{"formula": "CsClF2", "sg": "Pnnm, #58", "xc": "hybrid DFT (HSE06)", "enthalpy of formation [eV per atom]": -1.71}
{"formula": "monazite lanthanum chromate(V)", "xc": "r²SCAN+rVV10", "remark": "doubtful: it includes the strain energy of another functional's geometry", "enthalpy of formation [eV per atom]": -2.88}
{"formula": "BiSnAu2", "sg": "Pmmn, #59", "xc": "vdW-DF3-opt1", "remark": "doubtful: it includes the strain energy of another functional's geometry", "enthalpy of formation [eV per atom]": -0.12}
{"formula": "ZrCaLi2As4", "sg": "P4mm, #99", "xc": "rev-vdW-DF2", "remark": "doubtful: it includes the strain energy of another functional's geometry", "enthalpy of formation [eV per atom]": -0.84}
{"formula": "Hf5Zr7Fe2Ni2", "sg": "C2", "xc": "DFT (PBEsol)", "enthalpy of formation [eV per atom]": -0.15}
{"formula": "Co3Hf2Si4", "sg": "P21/c, #14", "xc": "MACE-MPA-0 (machine-learned potential)", "enthalpy of formation [eV per atom]": -0.78}
{"formula": "RhLaGe", "sg": "I41md, #109", "xc": "hybrid DFT (HSE06)", "remark": "doubtful: it includes the strain energy of another functional's geometry", "enthalpy of formation [eV per atom]": -1.03}
{"formula": "InPd2SnBi", "sg": "C2/m", "xc": "SOGGA", "enthalpy of formation [eV per atom]": -0.38}
{"formula": "CuIr2Mg3", "sg": "Cmmm, #65", "xc": "PET-MAD-S 1.6 (machine-learned potential)", "enthalpy of formation [eV per atom]": -0.31}
{"formula": "Ru2Co7Cu7", "sg": "P3m1", "xc": "DFT (LDA)", "remark": "doubtful: it includes the strain energy of another functional's geometry", "enthalpy of formation [eV per atom]": 0.16}
{"formula": "In2Au5Sb2", "sg": "P-3m1, #164", "xc": "DFT (r2SCAN)", "enthalpy of formation [eV per atom]": -0.09}
{"formula": "Zr3CN2", "sg": "P-6m2", "xc": "DFT (LDA)", "remark": "doubtful: it includes the strain energy of another functional's geometry", "enthalpy of formation [eV per atom]": -1.66}